Calculations on hexagonal-diamond Ge (space group P63/mmc) (-2% uniaxial strain along [1-100]) with DFT (PBEsol) yield a lowest optical phonon at the zone centre (negative if imaginary) of 49.16 cm⁻¹.

Calculations on Ni₈Al₃C (space group P422) with DFT (PBEsol) yield a lowest optical phonon at the zone centre (negative if imaginary) of 35.54 cm⁻¹.

Calculations on InAuNiSn (space group P3m1) with DFT (PBEsol) yield a lowest optical phonon at the zone centre (negative if imaginary) of 101.6 cm⁻¹, a resistivity from phonons at 300 K (in the basal plane) of 6.516 μΩ cm, a resistivity from phonons at 300 K (along c) of 17.99 μΩ cm, an electron-phonon coupling constant λ of 0.376 and an electrons' mean free path at 300 K of 11.93 nm.

With DFT (r2SCAN), we obtain for CaGa₂S₄ (space group Cccm) a lowest optical phonon at the zone centre (negative if imaginary) of 58.07 cm⁻¹, a mean lattice thermal conductivity at 300 K of 3.130 W/(m K) and a mean lattice thermal conductivity at 300 K with a single isotope of each element of 3.159 W/(m K).

With optB86b-vdW, we obtain for CsIrSe₂ (space group P3̄m1) a lowest optical phonon at the zone centre (negative if imaginary) of 54.57 cm⁻¹.

With DFT (r2SCAN), we obtain for InAl₂P₂Sb (space group Cm) a lowest optical phonon at the zone centre (negative if imaginary) of 71.99 cm⁻¹, a mean lattice thermal conductivity at 300 K of 22.44 W/(m K) and a mean lattice thermal conductivity at 300 K with a single isotope of each element of 22.61 W/(m K).

With SevenNet-l3i5 (machine-learned potential), we obtain for GaGeSb (space group P-3m1) a lowest optical phonon at the zone centre (negative if imaginary) of 41.43 cm⁻¹.

Calculations on Na₂PtS₂ (space group Cmc2₁) with DFT (r2SCAN) yield a lowest optical phonon at the zone centre (negative if imaginary) of 28.76 cm⁻¹, a mean electronic relative permittivity of 5.687 and a long-wavelength refractive index (mean over directions) of 2.385.

With DFT (PBEsol), we obtain for rhombohedral BaBiO₃ (space group R3̄) a lowest optical phonon at the zone centre (negative if imaginary) of -36.58 cm⁻¹.

With DFT (PBEsol), we obtain for Na₃HgF₆ (space group R3) (under an applied pressure of 16 GPa) a lowest optical phonon at the zone centre (negative if imaginary) of 50.86 cm⁻¹.

Calculations on P4O2S2TeSe (space group Cm) with HSE06+D3(BJ) yield a lowest optical phonon at the zone centre (negative if imaginary) of -435.8 cm⁻¹.

With DFT (r2SCAN), we obtain for CaAl₂SnO₆ (space group R3) a lowest optical phonon at the zone centre (negative if imaginary) of 184.3 cm⁻¹, a mean electronic relative permittivity of 3.632, a long-wavelength refractive index (mean over directions) of 1.906 and a birefringence (extraordinary less ordinary index) of -0.066.

With PET-OMat-S (machine-learned potential), we obtain for Ba3SrTa2O9 (space group P-3m1) a lowest optical phonon at the zone centre (negative if imaginary) of -82.22 cm⁻¹.

Calculations on MgCd₄Se₅ (space group I4̄) with DFT (PBEsol) yield a lowest optical phonon at the zone centre (negative if imaginary) of 46.76 cm⁻¹.

Calculations on Na2SiSeO6 (space group R3) (+1.5% biaxial strain in the (11-20) plane) with DFT (PBEsol) yield a lowest optical phonon at the zone centre (negative if imaginary) of 184.6 cm⁻¹, a mean electronic relative permittivity of 3.313 and a long-wavelength refractive index (mean over directions) of 1.820.

With DFT (r2SCAN), we obtain for InVO₂ (space group R3̄m) (+1.5% shear, axes [0001] and [11̄00]) a lowest optical phonon at the zone centre (negative if imaginary) of 61.73 cm⁻¹.